{"compound": "monoclinic hafnium dioxide", "system": "Sn_Hf-Sr_Hf complex, charge state -1, total spin 1/2, approximate point group C1", "method": "PBEsol on HSE06 geometries", "remark": "this charge is never the stable one", "N↑ − N↓ summed over all Hf atoms [electrons]": -0.01, "N↑ − N↓ summed over all O atoms [electrons]": 1.00, "N↑ − N↓ summed over all Sn atoms [electrons]": 0.00, "N↑ − N↓ summed over all Sr atoms [electrons]": 0.01}